Simulation summary

Q: What does PET-OMat-S (machine-learned potential) give for TlCuAgInCl6 (space group R3)?
A: The Hill shear modulus is 4.84 GPa, the Hill-averaged Young's modulus is 13.08 GPa, the ω_max(Γ) of the simulation cell is 255.3 cm⁻¹, the polycrystalline Poisson's ratio ν (Hill average) is 0.349, the aggregate compressional wave velocity V_P is 2.301 km/s and the speed of sound (shear waves, polycrystal) is 1.107 km/s.